First-principles data

[SG4] Zn2SSe in I-42d: relative permittivity εr (electronic contribution, averaged over directions) = 6.691, long-wavelength refractive index n∞ averaged over polarisation directions = 2.587, signed birefringence (nε − nω) = 0.005